According to transition-state theory on r2SCAN+rVV10 (no better than guessing on published processes), the initial uptake of (cyclopentadienyl)tris(dimethylamido)hafnium after the inhibitor 3-hexyne (100 Pa; a full layer wherever it stays) on clean copper (111) versus OH-terminated amorphous SiO2 (4.1 OH/nm²) (gas-phase precursor at a pressure of 10 Pa) (remark: this method missed its lab check on sticking probabilities; first steps on ideal surfaces, not a film's selectivity; one patch of a glass that a learned potential made; the slab has a lower form; this approach missed its lab check on selectivity; uptake on Cu(111) is rough) has a log10 of the uptake rate on Cu(111) over that on SiO2 (250 °C) of -14.2 and a log10 of the uptake rate on Cu(111) over that on SiO2 (350 °C) of -12.9.